MACE-MPA-0 (machine-learned potential) gives HfVP (P-62m, hexagonal) an E_f of -1.02 eV/atom.
r2SCAN predicts that Al5As3P2 (R3m, rhombohedral) has an E_f of -0.67 eV/atom.
PET-MAD-S 1.6 (machine-learned potential) gives PbCdSn2Se4 (C2/m, monoclinic) an E_f of -0.53 eV/atom.
PBEsol predicts that Ca6HfSe7S (I4mm, tetragonal) has an E_f of -1.92 eV/atom.